GW (G₀W₀@HSE06) predicts that GaBP₂ in P4̄m2, No. 115 (+1.6% axial strain along [100] at fixed cross-section) has a theoretical band gap of 1.54 eV.